First-principles data

ordered Ge₀.₂₅Si₀.₇₅O₂(001) slab (Immm), film 9.2 angstroms in thickness
functional: PET-OMat-S+D3(BJ) (machine-learned potential)
surface energy γ: 1.50 J/m2

C3 Ge2 Si4 Sn1(11-20) slab (R3m), film 5.3 angstroms in thickness
functional: SevenNet-0 (machine-learned potential)
surface energy γ: 0.64 J/m2

F4 Ga1 Rb1(100) slab (I-4m2), film 11.1 angstroms in thickness
functional: DFT (LDA)
surface energy γ: 0.08 J/m2

Li4CdP2 (R-3m), (11-20) surface, 6.6 Å film
functional: DFT-r2SCAN
remark: doubtful: it includes the strain energy of another functional's geometry
surface energy γ: 0.57 J/m2

Co1 Fe4(10-11) slab (R-3m), film 8.3 angstroms in thickness
functional: EAM (force field)
surface energy γ: 1.67 J/m2

Re1 W2(001) slab (Fmmm), film 19.9 angstroms in thickness
functional: DFT-PBEsol
surface energy γ: 3.63 J/m2

β1-NiZn(110) slab, film 3.8 angstroms in thickness
functional: DFT (LDA)
surface energy γ: 2.59 J/m2

Cd3 S1 Se2(001) slab (Immm), film 5.9 angstroms in thickness
functional: DFT (LDA)
remark: doubtful: it includes the strain energy of another functional's geometry
surface energy γ: 0.73 J/m2